Simulation summary

crystal	symmetry	case	functional	result
SrPdFeAs2	F222	+2.4% uniaxial strain along [001]	MN15-L	near-Fermi-level density of states (DOS, window half-width ≈ 0.4 eV) 0.470 states/eV per atom; maximum spin magnetic moment on a single atom 3.137 μB
CoTiVO₄	Cm	-	GGA-PBEsol	near-Fermi-level density of states (DOS, window half-width ≈ 0.2 eV) 0.436 states/eV per atom; DOS spin polarization near EF -72.21 %; maximum spin magnetic moment on a single atom 1.981 μB
Fe₂Ni₉Pb	P4/mmm	-	MACE-MPA-0 (machine-learned potential)	ΔEf 0.01 eV per atom
Ir4Zn3In3	P2/m	-	GGA-PBEsol	frequency of the lowest Γ-point optical mode (negative values denote imaginary frequencies) 58.73 cm^-1